DFT results

crystal & system & functional & remark & result \\
\hline
shorted capacitor of (0001)-oriented wurtzite-type AlN with (001)-oriented, NiO$_2$-terminated LaNiO$_3$ electrodes & 8 cation planes thick, cubic perovskite LaNiO3 strained to fit the film, single domain & HSE06 band edges on the r²SCAN+rVV10 line-up & this method missed its lab check; an electrode reconstructed; an interface reacted; sensitive to spin & Φ$_n$ (P pointing away from the interface) 3.38 eV; electron SBH at the interface on the head side of the polarization vector 3.51 eV; E$_F$ − E$_V$ at the interface that the polarisation points away from 2.30 eV; E$_F$ − E$_V$ at the interface that the polarisation points towards 2.17 eV \\
shorted ferroelectric capacitor with P4mm BaTiO$_3$(001) meeting the terminal Ru plane of RuAl(001) at both interfaces & 17 cation planes thick, ending in TiO2, CsCl-type RuAl strained to fit the film, abrupt single-domain model & RPBE on r²SCAN+rVV10 geometries & the same calculation in HSE06 missed its lab check; the electrode is strained by up to 5.9%; carriers spilled into the film in r2SCAN+rVV10, so barriers and fields reflect a pinned band edge, not the interface & Φ$_n$ (P pointing away from the interface) 0.49 eV; electron SBH at the interface on the head side of the polarization vector -0.15 eV; E$_F$ − E$_V$ at the interface that the polarisation points away from 1.40 eV; E$_F$ − E$_V$ at the interface that the polarisation points towards 2.04 eV \\
shorted ferroelectric capacitor with P4mm BaTiO$_3$(001) meeting the terminal Co plane of CoAl(001) at both interfaces & 16 cation planes thick, ending in TiO2 below and BaO above, CsCl-type CoAl strained to fit the film, abrupt single-domain model, polarized away from the top interface & PBEsol on r²SCAN+rVV10 geometries & the same calculation in HSE06 missed its lab check; sensitive to spin; carriers spilled into the film in r2SCAN+rVV10, so barriers and fields reflect a pinned band edge, not the interface & Φ$_n$ (P pointing away from the interface) 0.38 eV; electron SBH at the interface on the head side of the polarization vector -0.16 eV; E$_F$ − E$_V$ at the interface that the polarisation points away from 1.43 eV; E$_F$ − E$_V$ at the interface that the polarisation points towards 1.97 eV \\
metal-ferroelectric-metal stack of (001)-oriented P4mm KNbO$_3$ and Rh(001) electrodes at zero bias & 17 cation planes thick, ending in KO, fcc Rh strained to fit the film, abrupt single-domain model & RPBE on r²SCAN+rVV10 geometries & the same calculation in HSE06 missed its lab check; a band edge is near the Fermi level in r2SCAN+rVV10, so carriers may spill into the film & Φ$_n$ (P pointing away from the interface) 0.65 eV; electron SBH at the interface on the head side of the polarization vector 0.07 eV; E$_F$ − E$_V$ at the interface that the polarisation points away from 0.99 eV; E$_F$ − E$_V$ at the interface that the polarisation points towards 1.57 eV \\
wurtzite-phase Al$_{0.67}$Sc$_{0.33}$N (0001) layer between two grounded Zr-terminated ZrN (111) contacts & 8 cation planes thick, ordered alloy with zigzag chains of the rarer cation, rock-salt ZrN strained to fit the film, abrupt single-domain model & PBEsol with a finer k-mesh on r²SCAN+rVV10 geometries & the same calculation in HSE06 missed its lab check; a band edge may be pinned at the Fermi level & Φ$_n$ (P pointing away from the interface) 0.58 eV; electron SBH at the interface on the head side of the polarization vector 0.20 eV; E$_F$ − E$_V$ at the interface that the polarisation points away from 2.13 eV; E$_F$ − E$_V$ at the interface that the polarisation points towards 2.51 eV \\
shorted Hf$_{0.5}$Zr$_{0.5}$O$_2$-based FeCAP (Pca21 phase, (111) orientation) with Cu(111) electrodes & 6 cation planes thick, ordered alloy, fcc Cu strained to fit the film, abrupt single-domain model, polarization counted from cubic fluorite & PBEsol with a finer k-mesh on r²SCAN+rVV10 geometries & the same calculation in HSE06 missed its lab check; the electrode is strained by up to 5.7% & Φ$_n$ (P pointing away from the interface) 1.44 eV; electron SBH at the interface on the head side of the polarization vector 1.32 eV; E$_F$ − E$_V$ at the interface that the polarisation points away from 2.58 eV; E$_F$ − E$_V$ at the interface that the polarisation points towards 2.71 eV \\
ferroelectric o-phase (Pca21) Hf$_{0.5}$Zr$_{0.5}$O$_2$ (001) layer between two grounded Zr-terminated ZrN (111) contacts & 8 cation planes thick, ordered alloy, rock-salt ZrN strained to fit the film, abrupt single-domain model, polarization counted from cubic fluorite & PBEsol with a finer k-mesh on r²SCAN+rVV10 geometries & the same calculation in HSE06 missed its lab check; the electrode is strained by up to 6.7%; a band edge is near the Fermi level in r2SCAN+rVV10, so carriers may spill into the film & Φ$_n$ (P pointing away from the interface) 0.74 eV; electron SBH at the interface on the head side of the polarization vector 0.19 eV; E$_F$ − E$_V$ at the interface that the polarisation points away from 3.27 eV; E$_F$ − E$_V$ at the interface that the polarisation points towards 3.83 eV \\
short-circuited Al(111)/wurtzite AlN(0001)/Al(111) capacitor & 8 cation planes thick, fcc Al strained to fit the film, abrupt single-domain model & PBEsol with a finer k-mesh on r²SCAN+rVV10 geometries & the same calculation in HSE06 missed its lab check; an electrode reconstructed & Φ$_n$ (P pointing away from the interface) 1.83 eV; electron SBH at the interface on the head side of the polarization vector 1.92 eV; E$_F$ − E$_V$ at the interface that the polarisation points away from 2.39 eV; E$_F$ − E$_V$ at the interface that the polarisation points towards 2.31 eV \\
short-circuited Mo(110)/wurtzite Al$_{0.67}$Sc$_{0.33}$N(0001)/Mo(110) capacitor & 8 cation planes thick, ordered alloy with zigzag chains of the rarer cation, bcc Mo strained to fit the film, abrupt single-domain model, with 2/3 N added for each outermost cation at its top interface, polarized away from the top interface & RPBE on r²SCAN+rVV10 geometries & the same calculation in HSE06 missed its lab check; an electrode reconstructed & Φ$_n$ (P pointing away from the interface) 1.59 eV; electron SBH at the interface on the head side of the polarization vector 1.20 eV; E$_F$ − E$_V$ at the interface that the polarisation points away from 1.29 eV; E$_F$ − E$_V$ at the interface that the polarisation points towards 1.67 eV \\
short-circuited ZrB$_2$(0001)/Al$_{0.67}$Sc$_{0.33}$N(0001)/ZrB$_2$(0001) capacitor with a wurtzite film and Zr-terminated electrodes & 8 cation planes thick, ordered alloy with zigzag chains of the rarer cation, AlB2-type ZrB2 strained to fit the film, abrupt single-domain model & PBEsol on r²SCAN+rVV10 geometries & the same calculation in HSE06 missed its lab check; carriers spilled into the film in r2SCAN+rVV10, so barriers and fields reflect a pinned band edge, not the interface & Φ$_n$ (P pointing away from the interface) -0.37 eV; electron SBH at the interface on the head side of the polarization vector 0.96 eV; E$_F$ − E$_V$ at the interface that the polarisation points away from 3.31 eV; E$_F$ − E$_V$ at the interface that the polarisation points towards 1.98 eV \\
ZrO$_2$ (tetragonal, P42/nmc, (100) orientation) between the Si-terminated (001) faces of two CoSi$_2$ electrodes shorted together & 8 cation planes thick, clamped to the polar phase's lattice, pseudocubic indices, fourfold axis in the plane along the polar phase's long axis, fluorite-type CoSi2 strained to fit the film, abrupt single-domain model & HSE06 band edges on the r²SCAN+rVV10 line-up & this method missed its lab check; the film's middle turned polar & interfacial E$_C$ − E$_F$ (top and bottom average) 1.98 eV; valence band offset to the electrode Fermi level, averaged over both interfaces 3.55 eV \\
(001)-oriented polar orthorhombic ZrO$_2$ (space group Pca2_1) between short-circuited (111)-oriented copper electrodes & 8 cation planes thick, fcc Cu strained to fit the film, abrupt single-domain model, polarization counted from cubic fluorite & LDA on r²SCAN+rVV10 geometries & the same calculation in HSE06 missed its lab check & Φ$_n$ (P pointing away from the interface) 1.67 eV; electron SBH at the interface on the head side of the polarization vector 1.94 eV; E$_F$ − E$_V$ at the interface that the polarisation points away from 2.13 eV; E$_F$ − E$_V$ at the interface that the polarisation points towards 1.86 eV \\